Simulation summary

Task: estimate the HSE result for the Ru$_\text{Si}$ defect in 4H-silicon carbide [#186] (most stable configuration of each charge state) (remark: not checked against measurements).
Answer: change in formation energy at a hydrostatic volume change of -1.5% (charge 0) 112 meV, change in formation energy at a hydrostatic volume change of +1.5% (charge 0) -107 meV, change in formation energy at -2% biaxial strain in the (001) plane (charge 0) 260 meV, change in formation energy at +2% biaxial strain in the (001) plane (charge 0) -254 meV, change in formation energy at -1% strain under uniaxial stress along [100] in the most favourable orientation (charge 0) 50 meV and change in formation energy at +1% strain under uniaxial stress along [100] in the most favourable orientation (charge 0) -52 meV

Q: What does HSE give for the F$_\text{O}$ defect in baddeleyite-type hafnium oxide (most stable configuration of each charge state) (remark: the supercell may bias an open shell's anisotropy; not checked against measurements)?
A: The change in formation energy at a hydrostatic volume change of -1.5% (charge 0) is 46 meV, the change in formation energy at a hydrostatic volume change of +1.5% (charge 0) is -42 meV, the change in formation energy at -2% biaxial strain in the (001) plane (charge 0) is 28 meV, the change in formation energy at +2% biaxial strain in the (001) plane (charge 0) is -76 meV, the change in formation energy at -1% strain under uniaxial stress along [100] (charge 0) is 33 meV and the change in formation energy at +1% strain under uniaxial stress along [100] (charge 0) is -33 meV.

Q: What does HSE give for the Au$_\text{Ga}$ defect in wurtzite gallium nitride [#186] (most stable configuration of each charge state) (remark: not checked against measurements)?
A: The change in formation energy at a hydrostatic volume change of -1.5% (charge 0) is 144 meV, the change in formation energy at a hydrostatic volume change of +1.5% (charge 0) is -141 meV, the change in formation energy at +2% biaxial strain in the (001) plane (charge 0) is -354 meV, the change in formation energy at -1% strain under uniaxial stress along [100] in the most favourable orientation (charge 0) is 21 meV and the change in formation energy at +1% strain under uniaxial stress along [100] in the most favourable orientation (charge 0) is -113 meV.

Q: What does HSE give for the Tc$_\text{Zr}$ defect in monoclinic zirconia (most stable configuration of each charge state) (remark: the supercell may bias an open shell's anisotropy; not checked against measurements)?
A: The change in formation energy at a hydrostatic volume change of -1.5% (charge +1, Fermi level at the valence band top) is -123 meV, the change in formation energy at a hydrostatic volume change of +1.5% (charge +1, Fermi level at the valence band top) is 111 meV, the change in formation energy at -2% biaxial strain in the (001) plane (charge +1, Fermi level at the valence band top) is -328 meV, the change in formation energy at +2% biaxial strain in the (001) plane (charge +1, Fermi level at the valence band top) is 197 meV, the change in formation energy at -1% strain under uniaxial stress along [100] (charge +1, Fermi level at the valence band top) is -58 meV and the change in formation energy at +1% strain under uniaxial stress along [100] (charge +1, Fermi level at the valence band top) is 57 meV.

Task: estimate the HSE result for a nearest-neighbor Si$_\text{Al}$–B$_\text{Al}$ pair in wurtzite aluminum nitride [#186] (most stable configuration of each charge state) (remark: not checked against measurements).
Answer: change in formation energy at a hydrostatic volume change of -1.5% (charge 0) -156 meV, change in formation energy at a hydrostatic volume change of +1.5% (charge 0) 148 meV, change in formation energy at +2% biaxial strain in the (001) plane (charge 0) 229 meV, change in formation energy at -1% strain under uniaxial stress along [100] in the most favourable orientation (charge 0) -127 meV and change in formation energy at +1% strain under uniaxial stress along [100] in the most favourable orientation (charge 0) -10 meV

Q: What does HSE give for a nearest-neighbor V$_\text{O}$–Al$_\text{Si}$ pair in quartz (silica) [#154] (most stable configuration of each charge state) (remark: not checked against measurements)?
A: The change in formation energy at a hydrostatic volume change of -1.5% (charge -1, Fermi level at the valence band top) is 16 meV, the change in formation energy at a hydrostatic volume change of +1.5% (charge -1, Fermi level at the valence band top) is -20 meV, the change in formation energy at -2% biaxial strain in the (001) plane (charge -1, Fermi level at the valence band top) is 52 meV, the change in formation energy at +2% biaxial strain in the (001) plane (charge -1, Fermi level at the valence band top) is -77 meV, the change in formation energy at -1% strain under uniaxial stress along [100] in the most favourable orientation (charge -1, Fermi level at the valence band top) is 5 meV and the change in formation energy at +1% strain under uniaxial stress along [100] in the most favourable orientation (charge -1, Fermi level at the valence band top) is -43 meV.

Task: estimate the HSE result for the Nb$_\text{Al}$ defect in α-alumina (most stable configuration of each charge state) (remark: the supercell may bias an open shell's anisotropy; not checked against measurements).
Answer: change in formation energy at a hydrostatic volume change of -1.5% (charge +1, Fermi level at the valence band top) 227 meV, change in formation energy at a hydrostatic volume change of +1.5% (charge +1, Fermi level at the valence band top) -218 meV, change in formation energy at -2% biaxial strain in the (001) plane (charge +1, Fermi level at the valence band top) 558 meV, change in formation energy at +2% biaxial strain in the (001) plane (charge +1, Fermi level at the valence band top) -322 meV, change in formation energy at -1% strain under uniaxial stress along [100] in the most favourable orientation (charge +1, Fermi level at the valence band top) 79 meV and change in formation energy at +1% strain under uniaxial stress along [100] in the most favourable orientation (charge +1, Fermi level at the valence band top) -73 meV

Task: estimate the HSE result for Mg on Si's site in diamond cubic Si [Fd-3m] (in its lowest form at each charge) (remark: the spin is unsure).
Answer: change in formation energy at a hydrostatic volume change of -1.5% (charge +1, Fermi level at the valence band top) 115 meV, change in formation energy at a hydrostatic volume change of +1.5% (charge +1, Fermi level at the valence band top) -115 meV, change in formation energy at -2% biaxial strain in the (001) plane in the most favourable orientation (charge +1, Fermi level at the valence band top) 247 meV, change in formation energy at +2% biaxial strain in the (001) plane in the most favourable orientation (charge +1, Fermi level at the valence band top) -62 meV, change in formation energy at -1% strain under uniaxial stress along [110] in the most favourable orientation (charge +1, Fermi level at the valence band top) 113 meV and change in formation energy at +1% strain under uniaxial stress along [110] in the most favourable orientation (charge +1, Fermi level at the valence band top) -11 meV